Simulation summary

HSE06 run on rhombohedral AgTlO2 (space group R-3m), (11-20) surface, film 6.9 angstroms in thickness finished: computed E_gap = 1.08 eV
HSE06 run on hexagonal Ba3CrN3 (space group P6_3/m), (0001) surface, film 10.8 angstroms in thickness finished: computed E_gap = 0.35 eV
BEEF-vdW run on monoclinic Nb3WMo2 (space group Cm), (010) surface, film 9.6 angstroms in thickness finished: computed E_gap = 0.00 eV
HSE06 run on Pd2InGa (space group P4/mmm), (110) surface, 10.9 Å film finished: computed E_gap = 0.00 eV